First-principles data

* SrNiSnH [P4/nmm], under biaxial strain of +2.4% in the (100) plane, other dimensions fixed: LDA calculated bandgap 0.00 eV